Compound & Space group & System & Method & Result \\
\hline
1T-SnSSe & - & - & PBE+D3(BJ) & second-order elastic constant C44 10.87 GPa; Poisson's ratio νH in the Hill approximation 0.246 \\
HfSeS & P-3m1 & 2 + 2 superlattice & PET-OMAD-S+D3(BJ) (machine-learned potential) & second-order elastic constant C44 22.34 GPa; Poisson's ratio νH in the Hill approximation 0.202 \\
CuGaO2 & P3m1, #156 & - & MACE-MPA-0 (machine-learned potential) & second-order elastic constant C44 8.71 GPa; ω_max(Γ) of the simulation cell 556.2 cm⁻¹ \\
TaSnC2 & P63mc & - & PET-MAD-S 1.6 (machine-learned potential) & second-order elastic constant C44 52.19 GPa; ω_max(Γ) of the simulation cell 687.9 cm⁻¹ \\
Hg2SeS & P3m1, #156 & - & Stillinger-Weber (force field) & second-order elastic constant C44 19.19 GPa; ω_max(Γ) of the simulation cell 338.7 cm⁻¹ \\
CoRhNi2Cu2 & P3m1, #156 & 1 + 1 superlattice & PET-OMat-S (machine-learned potential) & second-order elastic constant C44 66.77 GPa; Poisson's ratio νH in the Hill approximation 0.309; aggregate compressional wave velocity VP 5.497 km/s; S-wave velocity of the polycrystalline material 2.891 km/s; θD from elastic constants 422.1 K \\
Rb2SnCdI6 & P4/m & - & PET-OMat-S (machine-learned potential) & second-order elastic constant C44 6.18 GPa; ω_max(Γ) of the simulation cell 107.4 cm⁻¹ \\
Fe4CoCuNi2 & P4/mmm, #123 & 1 + 1 superlattice & MACE-MPA-0 (machine-learned potential) & second-order elastic constant C44 103.2 GPa \\
In2Ga2SSe3 & P3m1 & - & PET-OMat-S+D3(BJ) (machine-learned potential) & second-order elastic constant C44 8.27 GPa \\